DFT results

Calculations on MoCs2F7 (C2/c, #15) with r2SCAN+U yield a closest Mo–F contact distance of 1.91 Å and a closest Cs–F contact distance of 2.88 Å.
With r²SCAN, we obtain for CdBa2S2F2 (P-4m2, #115) a closest Cd–S contact distance of 2.60 Å and a closest Ba–F contact distance of 2.62 Å.
Calculations on Au4MnMg (P4/mmm, #123) with r²SCAN yield a distance between nearest gold atoms of 2.78 Å, a closest Mn–Au contact distance of 2.80 Å and a closest Mg–Au contact distance of 2.82 Å.
With r2SCAN+U, we obtain for manganese(III) carbonate (Mn2(CO3)3) (P1, #1) a closest C–O contact distance of 1.25 Å and a closest Mn–O contact distance of 1.89 Å.
Calculations on Rh3YGe2 (Imma, #74) with r²SCAN yield a closest Rh–Ge contact distance of 2.45 Å and a closest Y–Rh contact distance of 3.12 Å.
With r2SCAN+rVV10, we obtain for CuSe4S2Br2 (P-1, #2) a closest Se–S contact distance of 2.21 Å, a closest Cu–Se contact distance of 2.43 Å and a closest Cu–Br contact distance of 2.44 Å.
With r²SCAN, we obtain for EuMgC2O6 (R-3, #148) a closest C–O contact distance of 1.29 Å, a closest Mg–O contact distance of 2.07 Å and a closest Eu–O contact distance of 2.55 Å.
With r²SCAN, we obtain for ZnMg3Ba4 (Pmm2, #25) a closest Mg–Zn contact distance of 3.01 Å, a distance between nearest magnesium atoms of 3.10 Å, a closest Ba–Zn contact distance of 3.45 Å and a closest Ba–Mg contact distance of 3.55 Å.
With r²SCAN, we obtain for AlV15 (Pm-3m, #221) a distance between nearest vanadium atoms of 2.53 Å and a closest V–Al contact distance of 2.67 Å.
With r²SCAN, we obtain for AlGa2Ti2 (Cmc21, #36) a closest Ti–Ga contact distance of 2.56 Å and a closest Ga–Al contact distance of 2.61 Å.
Calculations on Al2MnTi (P4/mmm, #123) with r²SCAN yield a closest Mn–Al contact distance of 2.66 Å and a distance between nearest titanium atoms of 2.80 Å.
Calculations on PaIn3Ca2Te6 (C2/m, #12) with r2SCAN+rVV10 yield a closest Pa–Te contact distance of 3.01 Å, a closest Ca–Te contact distance of 3.17 Å and a closest In–Te contact distance of 3.31 Å.
With r²SCAN, we obtain for Ga3Cu2Hf2 (C2/m, #12) a distance between nearest copper atoms of 2.35 Å, a closest Cu–Ga contact distance of 2.40 Å and a closest Hf–Ga contact distance of 2.81 Å.
Calculations on Ga2Zn8Ag3 (R-3m, #166) with r²SCAN yield a closest Zn–Ga contact distance of 2.41 Å, a distance between nearest zinc atoms of 2.51 Å, a closest Ag–Zn contact distance of 2.59 Å and a closest Ag–Ga contact distance of 3.00 Å.
With r²SCAN, we obtain for Ru6Ta5Ge (Immm, #71) a closest Ru–Ge contact distance of 2.62 Å and a closest Ta–Ru contact distance of 2.66 Å.
With r²SCAN, we obtain for Ba3Ge5 (Cmcm, #63) a distance between nearest germanium atoms of 2.61 Å and a closest Ba–Ge contact distance of 3.38 Å.
Calculations on ScCuGeTe3 (Cmcm, #63) with r2SCAN+rVV10 yield a closest Cu–Te contact distance of 2.61 Å, a closest Cu–Ge contact distance of 2.80 Å and a closest Sc–Te contact distance of 2.92 Å.
Calculations on Bi2In6Rh (P-62m, #189) with r2SCAN+rVV10 yield a closest Rh–In contact distance of 2.80 Å and a closest In–Bi contact distance of 3.12 Å.
Calculations on IrPd2Te6 (P-31m, #162) with r2SCAN+rVV10 yield a closest Ir–Te contact distance of 2.65 Å and a closest Pd–Te contact distance of 2.71 Å.
With r2SCAN+rVV10, we obtain for UTl2S3 (P21/m, #11) a closest U–S contact distance of 2.61 Å and a closest Tl–S contact distance of 3.03 Å.
Calculations on La3CS2 (C2/c, #15) with r²SCAN yield a closest La–C contact distance of 2.58 Å and a closest La–S contact distance of 2.93 Å.
With r2SCAN+rVV10, we obtain for SnInCsI4 (I4mm, #107) a closest Sn–I contact distance of 2.97 Å, a closest In–I contact distance of 3.13 Å and a closest Cs–I contact distance of 3.64 Å.
Calculations on NpNaRb2Cl6 (P21/c, #14) with r2SCAN+rVV10 yield a closest Na–Cl contact distance of 2.73 Å, a closest Np–Cl contact distance of 2.73 Å and a closest Rb–Cl contact distance of 3.28 Å.
Calculations on Zn3Ir2La (P6/mmm, #191) with r²SCAN yield a closest Ir–Zn contact distance of 2.57 Å and a closest La–Ir contact distance of 3.00 Å.